Computed values

* amorphous InGaZnO4 generated with a cooling rate of 270 K/ps, O atom (bonded to 1 Ga and 2 Zn; 3.01 Å from the defect) at an O vacancy holding one H (charge -1; as H on metal; the missing O was bonded to 2 In and 2 Ga; nearest metals Ga at 2.1 Å, In at 2.4 Å, Ga at 2.4 Å, In at 2.8 Å and In at 3.2 Å): LAK on r²SCAN geometries (remark: such values missed their lab check; a learned potential made the glass; it may ionize in a larger cell; metals trap two of the electrons, and in HSE06 such forms are almost never as stable as charge +1; includes a lasting rearrangement of the glass) quadrupole coupling C_Q of ¹⁷O 4.26 MHz
* one Pd atom on free-standing monolayer h-BN with a single B vacancy whose 3 rim atoms are replaced by O: rev-vdW-DF2 on r²SCAN+rVV10 geometries (remark: not checked against measurements) barrier to pass through the sheet from where it lands 2.25 eV
* an isolated pair of neutral Pt and Bi atoms, lowest electronic state found, relative to the separate atoms: scalar-relativistic LDA (remark: not checked against measurements; lacks spin-orbit coupling, which matters here) interaction energy (1.2 Å apart) 160.9 eV, interaction energy (1.3 Å apart) 103.5 eV, interaction energy (1.4 Å apart) 65.63 eV, interaction energy (1.5 Å apart) 40.45 eV, interaction energy (1.6 Å apart) 23.77 eV, interaction energy (1.8 Å apart) 5.870 eV
* α-Si3N4, carbon-on-silicon substitution, on the 6c site with 4 N neighbours at a mean 1.74 Å: r2SCAN meta-GGA (remark: this charge state isn't settled) distance from the C atom to its nearest neighbour, N (charge +1) 1.50 Å, displacement of the C atom from the lattice site (charge +1) 0.09 Å
* Co (space group P63/mmc), unsupported (0001) film with a thickness of 0.99 nm, made, 5 atomic layers, 300 K, current along [1-100]: r²SCAN on rescaled PBEsol geometries (remark: not checked against measurements; a lower magnetic state may have been missed) ballistic conductance per width 14.8 G₀/nm, ballistic conductance per cross-sectional area 1.15 ×10¹⁵ S/m², ratio to the bulk's ballistic conductance per area 1.12, ratio to the bulk's conductivity (at the same constant relaxation time) 1.16, share of the ballistic conductance in the majority spin channel 46 %
* the gas-phase reaction Co(CO)2(NO)(CNMe) → Co(CO)2(NO) + CNMe, CNMe: methyl isocyanide: r²SCAN-D4//PBE0-D3(BJ) (remark: this method missed its lab check; the functionals disagree widely; the program warned about an electronic state) bond dissociation enthalpy at 298 K 197.1 kJ/mol
* Pt adatom on free-standing 1L 1H-TaS2 with one top-face S atom exchanged for O, where it lands from above: rev-vdW-DF2 (remark: the same calculation in r2SCAN+rVV10 missed its lab check) height above the sheet's mid-plane 1.73 Å
* Si0.5Ge0.5(100)-(2×1), with one H on each dimer atom, etch step (*Si)2(*SiH)GeH + HF(g) → (*Si)2GeHF + *SiH2 (HF breaking the Ge-Si dimer bond), at a site where one Ge atom starts bonded to H at 1.54, Si at 2.40, Si at 2.41, Si at 2.44 Å, 1.22 nm² cell: r²SCAN+rVV10 (remark: one random arrangement of the alloy) zero-point correction to the activation barrier (from the adsorbed state) -0.07 eV, zero-point correction to the transition-state energy (relative to the separated reactants) -0.02 eV, zero-point correction to the adsorption energy before reaction 0.04 eV, zero-point correction to the reaction energy (from the separated reactants to the product) 0.02 eV
* elementary step Ti(HBr)(NH)Br2* → Ti(NH)Br2* + HBr* on TiN(100) with mixed N/Ti termination: optB88-vdW//rev-vdW-DF2 (remark: the same calculation in rev-vdW-DF2 missed its lab check; freeing the products takes more than this barrier; a reactant or product has no intact minimum) activation barrier from the adsorbed reactant 0.06 eV
* gaseous SiCl(CH3)3: PBE0-D3(BJ) C-H distance 1.09 Å, Si-C distance 1.86 Å, Si-Cl distance 2.08 Å
* a-SiO2 (4.1 OH/nm²), surface O atom (bonded to Si, and to Si of the adsorbate; 0.4 Å below the adsorbate-free surface's top heavy atom) beside the adsorbed product of the step O-H* + SiMe3(OMe) → O-SiMe2(OMe)* + CH4, coverage 0.69 per nm²: r²SCAN on r²SCAN+rVV10 geometries (remark: one small patch, and a learned potential made the glass; the surface is metastable, as it has a lower form; the product may have lower forms) Bader charge of O (ground state) -1.63 e, Bader charge of O (with the core hole, counting its charge) -0.90 e
* first transition state in the aqueous cleavage of the Si-O bond of Si(OSiH3)2(CH3)-OSiH3 (a cluster model of a low-k organosilicate) by water (helped by H2PO4⁻), 3 further explicit waters, etchant at 1 mol/L, associative path; at this point: Si-O forms: B3LYP-D4/C-PCM Si-O distance (bond to the leaving group) 1.665 Å, magnitude of the imaginary frequency 79 cm-1, Si-O distance (forming bond) 2.241 Å, angle between the forming bond and the bond to the leaving group 83 degrees
* MnP-structured NiSi(010) with a thin Al2O3 capping layer made by melt-quenching, layer of 48 atoms per nm², mean of 2 samples, 114 Å² surface cell: r2SCAN meta-GGA (remark: a learned potential made the layer) mean Ni-Al bond length between added atoms and the substrate 2.53 Å, mean Ni-O bond length between added atoms and the substrate 2.10 Å, mean Si-Al bond length between added atoms and the substrate 2.54 Å, mean Si-O bond length between added atoms and the substrate 1.65 Å
* gaseous ZnEt(nBu), name: butyl(ethyl)zinc: ωB97M-V//ωB97X-D3(BJ) vertical ionization energy 8.60 eV
* reaction Al(CH3)2* + RhCl(CO)2* → Al(CH3)2Cl* + Rh(CO)2* on the Al/Rh-terminated RhAl(110) surface: harmonic transition-state theory on RPBE//rev-vdW-DF2 log10 of the forward rate constant in s⁻¹ (200 °C, per site at unit coverages) 13.0, log10 of the forward rate constant in s⁻¹ (300 °C, per site at unit coverages) 13.1, log10 of the forward rate constant in s⁻¹ (400 °C, per site at unit coverages) 13.1, log10 of the backward rate constant in s⁻¹ (300 °C, per site at unit coverages) 5.8
* CHCHCHCCHO + O → CCHCHCCHO + OH reaction with all species adsorbed on Ir(111): r²SCAN+rVV10//rev-vdW-DF2 (remark: not checked against measurements) reaction energy (each species adsorbed separately) 0.21 eV
* gaseous TiCl(OH)3⁺, doublet, cation of: chlorotrihydroxotitanium: ωB97X-D3(BJ) zero-point energy 1.091 eV, lowest harmonic wavenumber 106 cm-1, highest harmonic wavenumber 3877 cm-1
* dissociation of RuOCl into RuO and Cl in the gas phase: PBE0-D3(BJ)//ωB97X-D3(BJ) (remark: not checked against measurements; a ground state's spin is unsure) bond dissociation energy at 0 K 3.61 eV
* amorphous In-Ga-Zn oxide (In:Ga:Zn = 1:4:1), Ga atom (with a share of the trapped electrons; neighbours O at 1.91, 1.94, 2.10 and 2.25 Å; nearest metal Ga at 2.96 Å; 1.5 Å from the defect) at an O vacancy (charge 0; the missing O was bonded to 3 Ga; nearest metals Ga at 1.5 Å, Ga at 1.7 Å, Ga at 2.3 Å, Ga at 3.1 Å and Zn at 3.1 Å): HSE06 on r²SCAN geometries (remark: such values missed their lab check; a learned potential made the glass) quadrupole coupling C_Q of ⁷¹Ga -23.1 MHz, field-gradient asymmetry η 0.39
* diamond cubic Si (space group Fd-3m), complex formed by a nitrogen substitutional and fluorine in an interstitial position, charge 0, C1 but nearly Cs symmetry, local vibrational mode: the 3rd highest of 3: RPBE at r²SCAN's lattice harmonic wavenumber (64-site cell, one k-point) 645 cm-1
* amorphous In-Ga-Zn-O (In:Ga:Zn = 5:1:6), defect-free: LAK on r²SCAN geometries (remark: such values missed their lab check; a learned potential made the glass) mean size of the quadrupole coupling C_Q of ¹⁷O (mean over 4 quenched samples) 2.72 MHz, mean size of the quadrupole coupling C_Q of ¹⁷O (lowest of 4 quenched samples) 2.49 MHz, mean size of the quadrupole coupling C_Q of ¹⁷O (highest of 4 quenched samples) 2.86 MHz, scatter (1σ) of the mean size of the quadrupole coupling C_Q of ¹⁷O (over 4 quenched samples) 0.17 MHz, mean size of the quadrupole coupling C_Q of ⁶⁷Zn (mean over 4 quenched samples) 20.8 MHz, mean size of the quadrupole coupling C_Q of ⁶⁷Zn (lowest of 4 quenched samples) 20.4 MHz
* initially bare Ge(100), with buckled dimers (p(2×2)), after adsorbing 1.6 HCl per nm², 1.28 nm² cell: r²SCAN+rVV10 (remark: this method missed its lab check on level shifts) highest occupied level of the slab (relative to vacuum) -5.53 eV, lowest unoccupied level of the slab (relative to vacuum) -4.79 eV
* clean GaAs(001)-(2×4)β2, neutral Be atom on Ga's site, 2.55 nm² cell: HSE06-D3(BJ)//r²SCAN+rVV10 (remark: r2SCAN+rVV10 missed its lab check; a carrier lies partly on the slab's underside; its electronic state is in doubt; may include the trapping of the dopant's carrier) segregation energy from the sixth atomic layer to the second atomic layer (a fourfold site) (negative if favourable) 0.25 eV, segregation energy from the sixth atomic layer to the second atomic layer (a threefold site) (negative if favourable) -0.16 eV, segregation energy from the sixth atomic layer to the fourth atomic layer (negative if favourable) -0.23 eV
* ionizing electron–Bi(SH)2 collision in the gas phase that yields the Bi(SH) cation, a neutral SH fragment and 2 free electrons: B2GP-PLYP-D3(BJ)//ωB97X-D3(BJ) (remark: not checked against measurements) thermochemical threshold energy at 0 K 9.69 eV
* amorphous In-Zn-O with In:Zn = 1:1, O atom (neighbours Zn at 1.94 Å (which has 3 O), Zn at 2.03 Å (4 O), Zn at 2.04 Å (4 O), In at 2.10 Å (5 O); 1.7 Å from the defect) at an O vacancy (charge +2; the missing O was bonded to 1 In and 3 Zn; nearest metals Zn at 2.0 Å, Zn at 2.2 Å, Zn at 2.5 Å, In at 2.6 Å and Zn at 3.4 Å), 1 eV broadening, energy scale calibrated to ZnO's measured peak: r²SCAN with a full core hole (remark: such values missed their lab check; a learned potential made the glass) onset of the O K-edge absorption (where the cross-section reaches 0.25 Mb) 532.09 eV, centroid of the O K-edge absorption (over 528 to 548 eV) 538.56 eV, peak energy of the O K-edge absorption (1st of 2 peaks) 533.6 eV, peak energy of the O K-edge absorption (2nd of 2 peaks) 539.1 eV
* the gas-phase dissociative ionization e⁻ + TiCl3(NEtMe) → TiCl2(NEtMe) + Cl⁺ + 2 e⁻: ωB97M-V//ωB97X-D3(BJ) (remark: not checked against measurements) thermochemical threshold energy at 0 K 16.96 eV
* product complex of the gas-phase silylation Cu(acac)2 + SiH4 → Cu(SiH3)(acac) + Hacac, doublet; Hacac: acetylacetone (enol), acac: acetylacetonate: ωB97X-D3(BJ) entropy at 298 K and 1 bar relative to the separated reactants -107.6 J/(mol K), total Hirshfeld charge on the first reactant's atoms 0.10 e, net spin population on the first reactant's atoms 0.72
* clean Pt(111) surface after uptake of 5.0 O atoms/nm², removal of one surface atom as Pt(g), 0.80 nm² cell: RPBE//r²SCAN+rVV10 (remark: not checked against measurements; an upper bound) removal energy (at the easiest site found, with any ligands taken from the surface) 4.92 eV
* COS adsorbate on a fluorinated α-Al2O3(0001) slab, 15.3 bridging F atoms/nm², coverage 0.73 per nm², intact: ωB97M-V//r²SCAN+rVV10 (remark: not checked against measurements) adsorption energy (negative if bound) -0.21 eV
* 3C-SiC (space group F-43m), fluorine-on-carbon substitution, 3C polytype, charge +2, spin 1/2, about C3v symmetry, nucleus: Si with 3 C at 1.81 to 1.82 Å, with the most spin, mean of 3 alike: r²SCAN on HSE06 geometries (remark: probably depends on the cell's size; the isotropic part lacks core polarization) isotropic ²⁹Si hyperfine coupling a -43.3 MHz, axial ²⁹Si hyperfine coupling b (A∥ = a + 2b) -14.3 MHz
* 180-degree domain wall lying in the (100) plane of tetragonal BaTiO3, at -1.5% biaxial strain across the polar axis: r²SCAN+rVV10 (remark: not checked against measurements) wall energy 17.3 mJ/m², barrier for the whole wall to move one step 77.4 mJ/m², change in polarization across the wall 86.1 μC/cm², expansion across the wall 1 pm, largest Bloch-like polar displacement in the wall 0.000 Å
* polar orthorhombic HfO2 (space group Pca2_1) with 12.5% of the cations replaced by Gd and 12.5% by Ta, stress-free, one quasi-random Hf24Gd4Ta4O64 cell, uniform polarization reversal with the polar and spacer layers swapping roles: r2SCAN meta-GGA (remark: not checked against measurements) energy of the reversed state relative to the start, with the dopants left in place -9.8 meV per formula unit, spontaneous polarization (half the charge switched along c) 50.0 μC/cm²